{"formula": "MoWS6", "sg": "Amm2", "xc": "rev-vdW-DF2", "remark": "doubtful", "near-Fermi-level density of states (DOS, window half-width ≈ 0.2 eV) [states/eV per atom]": 0.363}